Simulation summary

non-crystalline Si₃N₄ with 4.3 surface NH₂ and 4.3 surface NH per square nanometer, reaction N-H* + Hf(NMe2)4 → N-Hf(NMe2)3* + HNMe2 (Hf(NMe2)4 = tetrakis(dimethylamido)hafnium) at a full inhibitor layer of CF3COOH (bound by CF3COOH + NH2* → C2O2F3* + NH3; 3.4 per nm²), less one molecule per cell,, 1.16 nm² cell, gas at 10 Pa by transition-state theory on rev-vdW-DF2//r2SCAN+rVV10 (remark: not checked against measurements; its edge-sharing tetrahedra may be unusually reactive; one patch of a glass that a learned potential made; the slab has a lower form; with estimated vibrations) → Arrhenius E_a of the reaction from the adsorbed state at 250 °C 0.82 eV, base-10 logarithm of the unimolecular rate constant from the adsorbed state in s⁻¹ at 250 °C 1.5, log10 of the reverse rate constant in s⁻¹ at 250 °C 12.4, log10 of the reaction probability at 250 °C -12.3
amorphous SiO₂ film surface with an areal OH density of 4.1/nm², reaction O-H* + MoOF4 → O-MoOF3* + HF at a full inhibitor layer of (dimethylamino)trimethylsilane (bound by SiMe3(NMe2) + H* → SiC3H9* + C2H7N; 2.8 per nm²), less one molecule per cell,, 1.45 nm² cell, gas at 10 Pa by transition-state theory on HSE06-D3(BJ)//r2SCAN+rVV10 (remark: not checked against measurements; one patch of a glass that a learned potential made; the slab has a lower form; with estimated vibrations) → Arrhenius E_a of the reaction from the adsorbed state at 400 °C 1.02 eV, base-10 logarithm of the unimolecular rate constant from the adsorbed state in s⁻¹ at 400 °C 5.6, log10 of the reverse rate constant in s⁻¹ at 400 °C 7.9, Arrhenius activation energy for desorption of the gaseous product at 400 °C 0.52 eV, log10 of the desorption rate constant of the gaseous product in s⁻¹ at 400 °C 11.3, log10 of the reaction probability at 400 °C -5.8
clean tungsten (110) surface, reaction HfCp(NMe2)3 → C11H22HfN3* + H* (by C-H scission; HfCp(NMe2)3 = (cyclopentadienyl)tris(dimethylamido)hafnium) at a full inhibitor layer of diethyl sulfide (bound by Et2S → C2H5S* + C2H5*; 2.7 per nm²), 1.48 nm² cell, gas at 10 Pa by transition-state theory on r2SCAN+rVV10 (remark: not checked against measurements; the inhibitors move aside, over an unknown barrier; with estimated vibrations) → Arrhenius E_a of the reaction from the adsorbed state at 250 °C 1.37 eV, log10 of the first-order pre-exponential factor for reaction of the adsorbed species in s⁻¹ at 250 °C 8.2, base-10 logarithm of the unimolecular rate constant from the adsorbed state in s⁻¹ at 250 °C -5.0, log10 of the reverse rate constant in s⁻¹ at 250 °C 9.5, log10 of the reaction probability at 250 °C -17.6
bare Ru(0001), reaction HfCp(NMe2)3 → C11H22HfN3* + H* (by C-H scission; HfCp(NMe2)3 = (cyclopentadienyl)tris(dimethylamido)hafnium) at a full inhibitor layer of acetic acid (bound by AcOH → C2H3O2* + ½ H2; 7.6 per nm²), less one molecule per cell,, 1.57 nm² cell, gas at 10 Pa by transition-state theory on optB88-vdW//r2SCAN+rVV10 (remark: not checked against measurements; with estimated vibrations) → Arrhenius E_a of the reaction from the adsorbed state at 250 °C 1.26 eV, base-10 logarithm of the unimolecular rate constant from the adsorbed state in s⁻¹ at 250 °C -3.7, log10 of the reaction probability at 250 °C -16.1